Computed values

1. SrO2, (100) film, about 10 Å thick, with S for the outermost O: PBEsol ionization potential 5.2 eV
2. BiInSb2Te6, 2D sheet: LDA (remark: doubtful) ionization potential 5.3 eV
3. InSiTe3, 2D sheet: HISS ionization potential 6.0 eV
4. B5N4P(100) surface (I-4, no. 82), 9.0 Å thin film: PBEsol ionization potential 5.2 eV
5. HgP2(100) surface (Pna2_1, no. 33), 9.8 Å thin film: HSE06 ionization potential 5.1 eV
6. ilmenite-type ZnSnO3 (R-3), (0001) surface, 18.7 Å film: LDA ionization potential 7.2 eV
7. CaSn2S3(110) surface (I4/mmm, no. 139), 5.7 Å thin film: PBEsol ionization potential 4.2 eV
8. CuNbO3(010) surface (P-1, no. 2), 9.0 Å thin film: r2SCAN ionization potential 5.3 eV